Simulation summary

4H-SiC, Ti_Si, Wyckoff site 2a, x = 0, y = 0, z = 0
functional: HSE06
zero phonon line (hole capture at charge -1): 2.95 eV
relaxation energy (hole capture at charge -1): 0.45 eV
mean phonon energy (hole capture at charge -1): 90 meV
lower bound on the Huang Rhys factor (hole capture at charge -1): 5.0
classical barrier to nonradiative capture (hole capture at charge -1): 3.46 eV
emission peak if radiative (hole capture at charge -1): 2.50 eV